OH-terminated amorphous SiO2 (4.1 OH nm⁻²), WCl5 adsorbed on a full inhibitor layer of bis(dimethylamino)dimethylsilane (bound by SiMe2(NMe2)2 + H* → SiC4H12N* + C2H7N; 2.1 per nm²), less one molecule per cell,, A = 1.45 nm² per cell by optB88-vdW//r2SCAN+rVV10 (remark: not checked against measurements; a better pose may have been missed; one patch of a glass that a learned potential made; the reference layer relaxed to a lower form; the slab has a lower form) → ΔE_ads for the molecularly adsorbed state (negative = stable) -0.97 eV